Calculations on a neutral platinum self-interstitial in Ga1 Mg1 Pt2 in P63/mmc (32-atom supercell, referenced to the pure elements) with PBEsol yield a formation enthalpy of -0.93 eV. Calculations on a neutral Ag-on-Sn antisite (next to 2 Ag and 5 Au) in Au7AgIn6Sn2 in Pmm2 (32-atom cell, from the pure elements) with PBEsol yield a formation enthalpy of 0.39 eV. Calculations on a neutral gallium monovacancy (next to 3 As and 1 P) in ordered GaP0.6As0.4 in Imm2 (50-atom supercell, referenced to the pure elements) with PET-OMat-S (machine-learned potential) yield a formation enthalpy of 3.07 eV. With r2SCAN, we obtain for neutral interstitial carbon in Ni4 Ru1 in I4/m (30-atom supercell, Ru-rich conditions) a formation enthalpy of 0.74 eV.